DFT results

[B3LYP-D4/C-PCM with 12 explicit outer waters] [Hf(C3H2O4)(OH)(H2O)5]⁺(aq), square antiprismatic, singlet, ligand bound by 2 carboxyl O; ligand, in any protonation state: malonate: mean hafnium–carboxyl oxygen bond length = 2.155 Å, average hafnium–hydroxide bond distance = 2.111 Å, mean Hf–O(H2O) bond length = 2.276 Å, hydrogen-bond number N_HB (donor: solute, acceptor: outer waters) = 10, count of accepted hydrogen bonds from outer-sphere water = 5
[r2SCAN on HSE06 geometries] wurtzite GaN (P63mc), Mg on Ga's site next to Mn on Ga's site, charge +1, spin 1, about Cs symmetry, nucleus: Mn with 4 N at 1.76 to 1.82 Å, part of the defect and with the most spin (remark: transition-metal guests' couplings missed their lab check; the orbital term is left out, and may be large): isotropic hyperfine constant a of ⁵⁵Mn = -57.8 MHz, dipolar part T of the ⁵⁵Mn hyperfine interaction (A∥ = a_iso + 2T) = 10.6 MHz
[HSE] 3C-SiC (F-43m), Fe on Si's site, net spin 4 μB at charge 0 and 5 μB at charge -1 (remark: from an extrapolated curve; such barriers missed their lab check, and real ones can be far lower): classical hole-capture energy barrier from the crossing of the configuration-coordinate curves, initial charge -1 = 0.48 eV
[r²SCAN] a-In–Ga–Zn–O with cation ratio In:Ga:Zn = 3:1:1, In atom (with a share of the trapped electrons; neighbours O at 2.07, 2.27, 2.30 and 2.46 Å; nearest metal Zn at 2.55 Å; 1.92 Å from the defect) at an O vacancy holding one H (charge -1; as H on metal; the missing O was bonded to 2 In and 2 Zn; nearest metals Zn at 1.7 Å, In at 1.9 Å, Zn at 2.2 Å, In at 2.4 Å and Zn at 3.3 Å) (remark: not checked against measurements; a learned potential made the glass; it may ionize in a larger cell; metals trap two of the electrons, and in HSE06 such forms are almost never as stable as charge +1; without the cell's charged background, about 0.2 eV higher per unit of positive charge; with the core hole its sign may differ): ΔE_B(In 1s, initial state) with respect to the pristine-film In average = -0.03 eV, defect-induced initial-state shift in the In 1s binding energy of the same atom = -0.18 eV
[r²SCAN] amorphous InGaZnO4 (a-InGaZnO4), In atom (neighbours O at 2.04, 2.13, 2.13, 2.16, 2.28 and 2.65 Å; nearest metal Ga at 2.93 Å; 6.49 Å from the defect) at an O vacancy holding one H (charge 0; as H on metal; the missing O was bonded to 3 In and 1 Zn; nearest metals Zn at 1.8 Å, In at 2.2 Å, In at 2.4 Å, In at 2.6 Å and Zn at 3.0 Å) (remark: a learned potential made the glass; it may ionize in a larger cell; this form is never the stable one in HSE06): site-projected s spin magnetisation (PAW sphere) = 0.002 electrons, p-projected spin density integrated over the atomic PAW sphere = 0.001 electrons, on-site d spin population (PAW sphere) = 0.000 electrons
[rev-vdW-DF2] adsorbed Ir(CH2CHCH2)(CO)3 on Ir(111) with preadsorbed CH2CHCH2 at 3.1 per nm², 1.61 nm² cell (remark: a bond is so stretched that an adsorbate may be little more than its pieces; a ligand is bound by another atom than usual): Bader net charge Q_ads = -0.69 e, ΔΦ (after minus before adsorption) = 0.26 eV, maximum harmonic vibrational wavenumber of the adsorbate = 3143 1/cm
[r²SCAN] a-In–Ga–Zn–O with cation ratio In:Ga:Zn = 1:2:1, O atom (bonded to 3 Ga and 1 Zn at 1.89 to 2.15 Å), defect-free, quenched sample 7 (remark: such values missed their lab check; a learned potential made the glass): oxygen-17 quadrupolar coupling C_Q = 3.22 MHz, EFG asymmetry parameter η = 0.70
[r2SCAN on HSE06 geometries] monoclinic ZrO2 (P21/c), Ca on Zr's site next to Cl on O's site, charge 0, spin 1/2, on the O site with 3 Zr at a mean 2.09 Å, about C1 symmetry, nucleus: Ca with 6 O at 2.17 to 2.44 Å and 1 Cl at 2.59 Å, part of the defect, 2.31 Å from the atom with the most spin (remark: this charge is never the stable one): eQV_zz/h for ⁴³Ca = -2.14 MHz, Voronoi atomic spin population ρ = -0.001 electrons
[r²SCAN] a-In–Ga–Zn–O with cation ratio In:Ga:Zn = 2:1:3, O atom (bonded to 3 In and 1 Zn; 3.81 Å from the defect) at an O vacancy holding one H (charge +1; as H on metal; the missing O was bonded to 2 In and 2 Zn; nearest metals Zn at 2.0 Å, In at 2.1 Å, In at 2.4 Å, Zn at 2.5 Å and Zn at 3.5 Å) (remark: such values missed their lab check; a learned potential made the glass): oxygen-17 quadrupolar coupling C_Q = 2.22 MHz, EFG asymmetry parameter η = 0.24
[PBEsol ΔSCF on r2SCAN+rVV10 geometries] clean (0001) surface of β-Si3N4, surface Si atom (bonded to 3 N, and to O of the adsorbate; 0.3 Å below the adsorbate-free surface's top heavy atom) beside intact adsorbed H2O2, coverage 0.67 per nm² (remark: its lab check passed, but had no case like this; the surface is metastable, as it has a lower form; at best metastable, as a reacted form is lower): binding energy E_b of the silicon 2p3/2 level with respect to the vacuum level of the surface without adsorbates (calibrated to one measured line) = 107.22 eV, Si 2p3/2 CLS relative to the substrate component = 0.49 eV
[harmonic transition-state theory on rev-vdW-DF2] H2O* → OH* + H* on Mo(321) precovered with 1.2 C6H6/nm², 1.67 nm² cell (remark: this method missed its lab check on clean surfaces' barriers; any barrier to entering the layer is left out): decadic logarithm of the reactive sticking coefficient at 300 °C in the absence of blocking by the layer = 0.0
[r²SCAN] interstitial H near the interface of HfO2 on GaAs(110), 1.7 Å into the amorphous HfO2 from interface 2, the lower (110) face of GaAs against HfO2, bonded to 1 O at charge +1, bonded to 1 Ga + 1 Hf at charge -1, Fermi level at the VBM of GaAs, against H2 molecules (remark: one site in one model; the H stays a proton, with its electrons on the stack's own atoms; not checked against measurements): formation energy (q = 0) = 0.96 eV
[HSE] diamond cubic Si (Fd-3m), Se on Si's site next to interstitial Ni, net spin 0 μB at charge +2 and 1 μB at charge +1: mass-weighted atomic displacement between the relaxed +2 and +1 charge states = 1.24 amu^½ Å, max. atomic displacement, +2/+1 = 0.14 Å
[r²SCAN] cubic Sc2O3 (Ia-3), Zr on Sc's site next to Zr on Sc's site, charge -2, on the Sc site with 6 O at 2.08 to 2.16 Å (remark: such values missed their lab check, which had only other elements): Sc 2p binding energy shift relative to defect-free bulk in the initial-state approximation (single atom 2.7 Å from the defect centre) = -0.59 eV, Sc 2p binding energy shift relative to defect-free bulk in the initial-state approximation (single atom 2.9 Å from the defect centre) = -1.02 eV, Sc 2p binding energy shift relative to defect-free bulk in the initial-state approximation (single atom 3.0 Å from the defect centre) = -1.05 eV, Sc 2p binding energy shift relative to defect-free bulk in the initial-state approximation (single atom 3.2 Å from the defect centre) = -0.67 eV, Sc 2p binding energy shift relative to defect-free bulk in the initial-state approximation (single atom 3.6 Å from the defect centre) = -0.48 eV, Sc 2p binding energy shift relative to defect-free bulk in the initial-state approximation (single atom 3.7 Å from the defect centre) = -0.42 eV
[PBEsol ΔSCF on r2SCAN+rVV10 geometries] OH-terminated amorphous Al2O3 (7.2 OH nm⁻²), C atom (bonded to 3 H and C; one of 3 alike) of intact adsorbed tBuNH2, coverage 0.90 per nm² (remark: not checked against measurements; one small patch, and a learned potential made the glass; the surface is metastable, as it has a lower form): core-level C 1s binding-energy shift (relative to C bonded to 3 H and C in gaseous tBuNH2) = 0.14 eV
[optB88-vdW//rev-vdW-DF2] atomic Rh adsorbed on Al/Rh-terminated RhAl(110) precovered with 3.0 Cl per nm², 1.01 nm² cell (remark: the same calculation in rev-vdW-DF2 missed its lab check on clean surfaces): formation energy with solid elemental Rh as reference = 0.99 eV, ΔΔE_ads vs. clean surface (positive = weaker binding) = 0.07 eV
[LAK on r2SCAN geometries] a-In–Ga–Zn–O with cation ratio In:Ga:Zn = 1:4:1, O atom (bonded to 2 Ga and 1 Zn; 3.10 Å from the defect) at an O vacancy (charge 0; the missing O was bonded to 1 In, 1 Ga and 1 Zn; nearest metals Ga at 1.5 Å, In at 1.6 Å, Zn at 2.2 Å, Ga at 3.3 Å and Ga at 3.6 Å) (remark: such values missed their lab check; a learned potential made the glass): oxygen-17 quadrupolar coupling C_Q = 5.85 MHz
[HSE] interstitial C near the interface of nitrided SiO2 on 4H-SiC(11-20), 0.9 Å into the 4H-SiC from interface 2, bonded to 1 O at charge +2, bonded to 1 N + 3 Si at charge -2 (remark: one site in one model; includes a wider rearrangement of the stack; this method missed its lab check; includes rebonding): vertical transition level for charge -2 to -1 above the VBM of 4H-SiC = 1.71 eV, E_rel (q: -2 → -1, after the vertical transition) = 1.35 eV, ΔQ between the relaxed geometries of charge states -1 and -2 = 10.6 amu^½ Å
[PBEsol ΔSCF on r2SCAN+rVV10 geometries] bare TiN(100), F atom (in F5W; bonded to W) of the adsorbed product of the step WF6 → WF5* + F*, coverage 0.86 per nm² (remark: its lab check passed, but had no case like this; the program warned about the relaxation's electronic state; the product may have lower forms): F 1s binding energy (referenced to the Fermi level, calibrated to one measured line) = 684.22 eV
[r²SCAN] rock salt magnesium oxide, B_Mg-B_Mg pair, charge 0 (remark: such values missed their lab check): O 1s binding-energy shift from the defect-free crystal in the initial-state approximation (average of 2 atoms 1.6 Å from the defect center) = 0.52 eV, O 1s binding-energy shift from the defect-free crystal in the initial-state approximation (average of 2 atoms 2.2 Å from the defect center) = 1.04 eV, O 1s binding-energy shift from the defect-free crystal in the initial-state approximation (average of 2 atoms 2.8 Å from the defect center) = 1.01 eV, O 1s binding-energy shift from the defect-free crystal in the initial-state approximation (average of 2 atoms 3.0 Å from the defect center) = -0.80 eV, O 1s binding-energy shift from the defect-free crystal in the initial-state approximation (average of 2 atoms 3.9 Å from the defect center) = -0.86 eV
[r2SCAN+rVV10] amorphous Hf2Si2O5N2, reaction Hf-O + NH3 → Hf-NH2 + H-O of one molecule with one Hf-O bond, at one 1.89 Å bond picked as typical, with the attacked Hf bonded to 3 O and 2 N, and the leaving O to 1 Si and 1 Hf at an angle of 157° to the bond, with the molecule beside it, before it reacts (remark: a learned potential made the glass): distance of the departing oxygen atom from the attacked hafnium atom = 1.89 Å, separation between the Hf under attack and the incoming molecule's N = 2.39 Å, interatomic distance between the reacting molecule's N and the migrating H = 1.03 Å, distance between the leaving O and the transferred H = 2.66 Å
[HISS] missing O atom with F added, near the boundary of amorphous HfO2 on amorphous SiO2, 1.5 Å into the amorphous SiO2 from interface 1 (remark: one site in one model; not checked against measurements): energy released on binding a free F atom, with the defect in charge state +1 both before and after = 6.96 eV, energy released on binding a free F atom, with the defect in charge state 0 both before and after = 5.04 eV, fluorine binding energy (positive when bound, relative to the free atom) for E_F at the top of the valence band of amorphous HfO2 = 2.50 eV, F binding energy with E_F at midgap of a-HfO2 (free-atom reference, positive = bound) = 5.67 eV, energy released on binding a free F atom, with the Fermi level at the conduction-band minimum of amorphous HfO2 = 6.01 eV
[r²SCAN] tantalum carbide (#225), S_i diffusion, at rest S takes a site of C and pushes that atom out, at the highest saddle for diffusion in three dimensions, S next to 4 C and 3 Ta (remark: rough, from a coarse k-mesh): trace of the relaxation volume tensor = 20.1 Å^3
[optB86b-vdW on r2SCAN geometries] tungsten disilicide (#139), Sc_Si, rich limits set by the pure elements or spontaneous vacancies, ignoring other compounds (remark: not checked against measurements; may not be converged with the cell's size): Sc impurity formation energy in the W-rich limit, referenced to bulk Sc = 0.56 eV, Sc impurity formation energy in the Si-rich limit, referenced to bulk Sc = 1.02 eV